First-principles data

According to r2SCAN+D3(BJ), CIN [No. 59] (at 1.5 GPa) (remark: doubtful) has a hole mass (harmonic mean over directions) of 1.072 m_e.

According to PBEsol, KBi2NbO6 [C2/m] has a hole mass (harmonic mean over directions) of 1.931 m_e.

At the rev-vdW-DF2 level, C6Br3Cl3 [No. 15] shows a hole mass (harmonic mean over directions) of 2.131 m_e.

According to LDA, In2GaAlP4 [No. 160] (+1.6% (0001) biaxial strain, out-of-plane dimension fixed) has a hole mass (harmonic mean over directions) of 0.181 m_e.

At the r²SCAN level, Sr2LuBiO6 [No. 12] (ε_biax = +1.6% in the (010) plane) shows a hole mass (harmonic mean over directions) of 1.257 m_e, an energy relative to the unstrained cell of 5.811 meV/atom and a mean in-plane stress, positive in tension of 4.197 GPa.

At the HSE06 level, K2ZrTiO6 [No. 8] (+1.6% strain applied along the [100] axis) (remark: doubtful) shows a hole mass (harmonic mean over directions) of 4.744 m_e.

At the PBEsol level, CuAgSb2Se4 [No. 31] shows a hole mass (harmonic mean over directions) of 1.045 m_e.

At the r2SCAN+D3(BJ) level, C18H15NO2 [No. 4] (at 1.5 GPa) shows a hole mass (harmonic mean over directions) of 4.801 m_e.

According to PBEsol, BaSr3O4 [No. 65] has a hole mass (harmonic mean over directions) of 1.123 m_e.

According to LDA, boron subarsenide (B6As) (+1.5% shear deformation between [0001] and [11-20]) (remark: doubtful) has a hole mass (harmonic mean over directions) of 0.781 m_e.

According to r2SCAN+D3(BJ), C10H22MgN4O16P4 [No. 2] (at 8 GPa) (remark: doubtful) has a hole mass (harmonic mean over directions) of 3.243 m_e.

At the rSCAN level, Mg2YPO6 [No. 146] shows a hole mass (harmonic mean over directions) of 5.871 m_e.

At the WC level, Be2Ge2P3Bi [No. 5] (remark: doubtful: the gap is so narrow that the bands may be inverted) shows a hole mass (harmonic mean over directions) of 0.181 m_e.

According to HSE06, BaYLiS3 [No. 11] (remark: doubtful) has a hole mass (harmonic mean over directions) of 1.009 m_e.

According to vdW-DF-cx, Sc2In2Al3N7 [No. 8] (-2.4% strain applied along the [010] axis) has a hole mass (harmonic mean over directions) of 1.144 m_e.

At the WC level, MgGa2SiN4 [No. 121] shows a hole mass (harmonic mean over directions) of 0.984 m_e.

According to r²SCAN, Sr4Sn3O10 [No. 139] has a hole mass (harmonic mean over directions) of 1.270 m_e.

According to r²SCAN, Ba2CdH6 [I4/mmm] (remark: doubtful) has a hole mass (harmonic mean over directions) of 0.478 m_e.

According to LDA, Bi2GeN2O2 [P-3m1] has a hole mass (harmonic mean over directions) of 0.929 m_e.

At the PBEsol level, KBaAs [F-43m] (remark: doubtful) shows a hole mass (harmonic mean over directions) of 1.142 m_e.

At the r2SCAN+rVV10 level, SnPbCd2Br4I4 [No. 2] shows a hole mass (harmonic mean over directions) of 1.117 m_e.

At the LDA level, CsGeO6I [No. 149] (remark: doubtful) shows a hole mass (harmonic mean over directions) of 1.981 m_e.

According to TPSS, NaLi2Rh3Se6 [No. 148] (same cell size and shape as NaLi2Rh3S6) has a hole mass (harmonic mean over directions) of 1.515 m_e.

At the PBEsol level, YCoZn4 [F-43m] (at 2.5 GPa) shows a hole mass (harmonic mean over directions) of 0.185 m_e.

According to GLLB-SC, GeAs4S7 [No. 164] (same cell size and shape as GeSb4S7) (remark: doubtful) has a hole mass (harmonic mean over directions) of 1.080 m_e.

At the PBEsol level, Na2NiO2 [No. 71] (ε_biax = -0.5% in the (100) plane) shows a hole mass (harmonic mean over directions) of 3.484 m_e, an energy relative to the unstrained cell of 0.411 meV/atom and a mean in-plane stress, positive in tension of -0.853 GPa.

According to r2SCAN+rVV10, PdGeTe3 [No. 12] (remark: doubtful: the gap is so narrow that the bands may be inverted) has a hole mass (harmonic mean over directions) of 0.622 m_e.

At the rVV10 level, C10H4F3NO2S [P21/c] (at 8 GPa) (remark: doubtful) shows a hole mass (harmonic mean over directions) of 4.824 m_e.

At the PBEsol level, SrSiF [No. 166] shows a hole mass (harmonic mean over directions) of 1.119 m_e, a shear modulus (Hill average) of 39.71 GPa, a Young's modulus (Hill average) of 98.84 GPa, a Poisson's ratio (Hill average) of 0.244 and a longitudinal speed of sound in a polycrystal of 5.571 km/s.

At the r2SCAN+rVV10 level, CHN5O3 [No. 9] (-2.4% [001] uniaxial strain, lateral dimensions fixed) shows a hole mass (harmonic mean over directions) of 4.268 m_e.

At the PBEsol level, NaAlS2 [R3m] shows a hole mass (harmonic mean over directions) of 0.790 m_e and a median energy of the optical transitions of 6.245 eV.

At the r2SCAN+rVV10 level, C12O12Ru4S4 [I-43m] (at 1.5 GPa) (remark: doubtful) shows a hole mass (harmonic mean over directions) of 5.428 m_e.